With r2SCAN+rVV10, we obtain for the (100) orthorhombic rubidium vanadium selenide Rb3VSe4 surface [Pnma] a surface energy of 0.35 J/m². Calculations on cubic Mo2ClF24P [Fm-3m] with optB86b-vdW yield a density of 2.47 g/cm³ and an energy above competing phases of 48 meV/atom. Calculations on trigonal intermetallic Rb4Ag33 [P-3] with r2SCAN+rVV10 yield a net magnetic moment of 0.00 μB per atom. With r2SCAN meta-GGA, we obtain for tetragonal indium gallium aluminum arsenide In2GaAlAs4 [I-4] a volume of 25.4 Å³ per atom. With an optimally tuned hybrid (PBE-based), we obtain for trigonal ScH2Cl [P-3m1] a computed excess of the least direct gap over the band gap, by the optimally tuned hybrid of 0.15 eV, a tuned share of exact exchange at short range of 27.5 % and a spread of the Wannier function that it's tuned on of 1.67 Å². With r2SCAN meta-GGA, we obtain for tetragonal yttrium bismuth nitride Y3BiN2 [I4/mmm] a volume of 20.6 Å³ per atom. With r2SCAN meta-GGA, we obtain for H at an interstitial site (H(i)) in cubic yttrium hexaboride [Pm-3m] a binding energy of one added H atom of -1.43 eV, a volume that one added H atom takes up of 5.0 Å³ and a change of the cell's net moment with one H atom added of 0.00 μB. With DD-RSH-CAM with spin-orbit coupling, we obtain for triclinic W3SeF16 [P-1] a computed excess of the least direct gap over the band gap by DD-RSH-CAM of 0.08 eV.